Computed values

compound; symmetry; functional; R at λ = 450 nm [%]; R at λ = 550 nm [%]; R at λ = 633 nm [%]; R at λ = 650 nm [%]
Ti₄GaC₂Se; P6̄m2; r2SCAN; 42; 48; 49; 49
Hf₂RhPt₅; Pbam; r2SCAN; 56; 49; 56; 57